First-principles data

With HISS, we obtain for an O vacancy with added H near the interface of Al2O3 on As-terminated In0.5Ga0.5As(001) (2.8 Å into the amorphous Al2O3 from interface 1, the upper As-terminated (001) face of In0.5Ga0.5As against Al2O3) (remark: one site in one model; a metastable level in HSE06; includes a wider rearrangement of the stack; the same calculation in HSE06 missed its lab check) a thermodynamic charge-state transition energy (0/-1) from the valence band top of In0.5Ga0.5As of 0.33 eV.